Formula; Space group; System; Method; Result
Hf3Sn2O8; P21/c; (100) surface; r2SCAN; E_surf 0.11 J/m2
LaPd4B; P6/mmm, No. 191; -; r2SCAN; magnetization M 0.00 Bohr magnetons per atom
GaAl2Sb3; I-4m2, No. 119; -; r2SCAN; magnetization M 0.00 Bohr magnetons per atom
CaMgSn; Pnma, No. 62; -; r2SCAN; magnetization M 0.00 Bohr magnetons per atom